Simulation summary

Q: What does r2SCAN+D3(BJ)-ATM give for IrPtSi4Ti2 (space group Pm) (under +0.75% shear between [010] and [100])?
A: The calculated band gap E_g is 0.00 eV.

Q: What does LAK give for GeO8SiSn2 (space group Imm2)?
A: The calculated band gap E_g is 2.79 eV.

Task: estimate the PBEsol result for MoNb2CN2 (space group P-6m2).
Answer: calculated band gap E_g 0.00 eV

Task: estimate the B3LYP result for S2SnSr (space group P21/c) (cell parameters taken from BaSnS2).
Answer: calculated band gap E_g 2.56 eV

Task: estimate the WC result for Cu3Fe2Ni5 (space group P4/mmm).
Answer: calculated band gap E_g 0.00 eV

Task: estimate the LDA result for AgAl (space group P-6m2) ((0001)-plane biaxial strain: +0.8%).
Answer: calculated band gap E_g 0.00 eV

When Cu3Pd (Fm-3m) is measured, the band gap is 0 eV (a metal, no gap).
Task: estimate the WC result for L12 Cu3Pd (space group Pm-3m).
Answer: calculated band gap E_g 0.00 eV

As measured, unstrained AlSb (zincblende, F-43m) has a band gap of 1.63 eV.
Task: estimate the r2SCAN result for AlSb (aluminum antimonide) (space group Pmmn) ((100)-plane biaxial strain: -0.8%).
Answer: calculated band gap E_g 0.00 eV

Q: What does PBEsol give for GeSi7 (space group R3m) ((0001)-plane biaxial strain: -1.5%)?
A: The calculated band gap E_g is 0.28 eV.

Q: What does HSE03 give for cubic potassium niobate?
A: The calculated band gap E_g is 2.50 eV.

In experiments on LiBr (NaCl structure, Fm-3m), the band gap is 7.95 eV.
Q: What does revPBE give for zinc-blende lithium bromide?
A: The calculated band gap E_g is 5.30 eV.

Task: estimate the HSE06 result for Na2O3S3Ta2 (space group R3).
Answer: calculated band gap E_g 1.95 eV